{"compound": "amorphous InGaZnO₄ quenched at 270 K/ps", "system": "In atom (neighbours O at 2.03, 2.06, 2.11 and 2.13 Å; nearest metal Zn at 3.09 Å; 7.7 Å from the defect) at an O vacancy holding one H (charge 0; as H on metal; the missing O was bonded to 1 In and 2 Ga; nearest metals Ga at 1.7 Å, Ga at 1.7 Å, Zn at 2.9 Å, In at 3.4 Å and Zn at 3.5 Å)", "method": "LAK on r2SCAN geometries", "remark": "a learned potential made the glass; this form is never the stable one in HSE06", "spin-up minus spin-down s-electron count in the atomic PAW sphere [electrons]": 0.003, "p component of the local spin magnetization in the PAW sphere [electrons]": 0.003, "d contribution to the atomic spin moment inside the PAW sphere [electrons]": 0.001}